r²SCAN+rVV10 predicts that monoclinic GeP (T = 300 K) has a lattice thermal conductivity of 23 W/(m K), an isotopically pure lattice thermal conductivity of 28 W/(m K), a lattice thermal conductivity in 100 nm grains of 11 W/(m K), a lattice thermal diffusivity of 14 mm²/s, an isochoric heat capacity of 1.71 MJ/(m³ K) and a heat capacity weighted anharmonic linewidth percent of frequency of 0.31.

HSE06 + SOC gives electrons in 2H-AgGaO2 [P63/mmc] a Seebeck coefficient at 300 K (doping 1e+18 per cm³) of -370 μV/K, a Seebeck coefficient at 300 K (doping 1e+19 per cm³) of -183 μV/K and a Seebeck coefficient at 300 K (doping 1e+20 per cm³) of -55 μV/K.